Within HSE06, MnFeSi2(100) surface (P21, No. 4) (8.9 Å thick film) (remark: doubtful) is found to have an E_vac − EF of 4.3 eV.

MgCd3Se3Te(11-20) surface (P3m1, No. 156) (6.5 Å thick film) was studied in HISS, where its computed smallest direct gap equals 2.922 eV.

Within r2SCAN, Zr2Co3Si5 (C2/c, No. 15) is found to have a unit-cell parameter a of 11.97 angstrom, a cell length b of 9.331 angstrom and a unit-cell parameter c of 5.465 angstrom.

Within PBEsol, Y6Rh5Ga(001) surface (Immm, No. 71) (14.5 Å thick film) (remark: doubtful) is found to have a density of electronic states g(E) within roughly 0.2 eV on either side of the Fermi level of 0.692 states/eV per atom.

Within r2SCAN, Sc6Ru5Fe (C2/m, No. 12) is found to have a density of electronic states g(E) within roughly 0.4 eV on either side of the Fermi level of 0.653 states/eV per atom, a spin polarization near the Fermi level of -16.16 % and a largest local spin magnetic moment μ_spin of 2.811 Bohr magnetons.

Within BEEF-vdW, Ta2VRu5 (Pbam) is found to have a density of electronic states g(E) within roughly 0.4 eV on either side of the Fermi level of 0.573 states/eV per atom.

Pd2NiTe6 (P-31m) was studied in HSE06 (remark: doubtful), where its density of electronic states g(E) within roughly 0.2 eV on either side of the Fermi level equals 0.334 states/eV per atom.

Within PBEsol, an As substitutional on Te in KHgTlTe (F-43m, No. 216) (1 of 8 replaced) is found to have a net magnetic moment of the simulation cell (spin only) of 1 Bohr magnetons and a largest local spin magnetic moment μ_spin of 0.214 Bohr magnetons.

Br substituting for Se (site 2 of 6) in Bi3InSe6 (P21/m) (1 in 24) was studied in PET-OMat-S (machine-learned potential), where its substitution energy E_sub equals -0.7 eV.

Within r2SCAN, the (100) surface of CeCoGe (P4/nmm) (4.1 Å film) is found to have a total magnetic moment per atom of 0.2 μB/atom.

Sc4PdIn3 (P4/mmm, No. 123) was studied in PET-OMAD-S (machine-learned potential), where its G_Hill equals 33.97 GPa, its Young's modulus (Voigt–Reuss–Hill average) equals 88.69 GPa, its elastic modulus C11 equals 113.0 GPa, its elastic modulus C12 equals 46.73 GPa, its elastic modulus C13 equals 68.07 GPa and its elastic modulus C33 equals 92.44 GPa.

Pd2Pt2SiGe (Imma) was studied in LDA, where its density of electronic states g(E) within roughly 0.4 eV on either side of the Fermi level equals 0.208 states/eV per atom.

Within PET-OMAD-S (machine-learned potential), RbIrTe2(11-20) surface (R-3m, No. 166) (6.2 Å thick film) is found to have a γ_surf of 0.6 J/m2.

Within r2SCAN+SOC, the (010) surface of CuGe2As3 (Imm2) (17.7 Å film) is found to have a density of electronic states g(E) within roughly 0.2 eV on either side of the Fermi level of 0.161 states/eV per atom.

A sheet of Ge2Sb4STe7 (Pm) (1 layer) was studied in PET-OMat-S (machine-learned potential) (remark: doubtful: it includes the strain energy of another functional's geometry), where its E_f equals -0.1 eV per atom.

A Zn substitutional on Sn in Fe3Sn (P63/mmc, No. 194) (1 of 6 replaced) was studied in r2SCAN, where its density of electronic states g(E) within roughly 0.4 eV on either side of the Fermi level equals 0.516 states/eV per atom, its spin polarization near the Fermi level equals -29.83 %, its net magnetic moment of the simulation cell (spin only) equals 45.19 Bohr magnetons and its largest local spin magnetic moment μ_spin equals 2.619 Bohr magnetons.

Within r2SCAN, ZrTiNi4Si12 (C2/m, No. 12) is found to have a density of electronic states g(E) within roughly 0.4 eV on either side of the Fermi level of 0.395 states/eV per atom and an enthalpy of mixing ΔH_mix from the Immm end members TiNi2Si6 and ZrNi2Si6 of 9.227 meV/atom.

A Co substitutional on Ni in L10 NiCu (P4/mmm, No. 123) (1 of 16 replaced) was studied in r2SCAN, where its substitution energy E_sub equals 0.1 eV.

NiBiSe (P213, No. 198) was studied in r2SCAN, where its computed Eg equals 0.0 eV.

RbSnCl3 (P21/m, No. 11) was studied in HSE06, where its V/N equals 35 A^3/atom.

Within optB88-vdW, Pd substituting for Sn in SnS2 (I41/amd) (1 in 8) (remark: doubtful: it includes the strain energy of another functional's geometry) is found to have a substitution energy E_sub of 0.5 eV.

Ba8Pt3S (R-3m, No. 166) was studied in LDA (remark: doubtful: it includes the strain energy of another functional's geometry), where its E_f equals -0.7 eV per atom.

Within PBEsol, TaCoNiAl (F-43m, No. 216) is found to have a density of electronic states g(E) within roughly 0.2 eV on either side of the Fermi level of 0.981 states/eV per atom and a mean magnitude of the group velocity on the Fermi surface of 2.226 10⁵ m/s.

A (010) film of TiPd (about 11 Å thick (on the ordered crystal's own axes), with Ni for the outermost Pd) was studied in PBEsol, where its mean nearest-neighbour (NN) spacing equals 2.539 angstrom, its out-of-plane distance between the outermost atoms equals 8.835 angstrom and its substituent–host nearest-neighbor distance in the film equals 2.389 angstrom.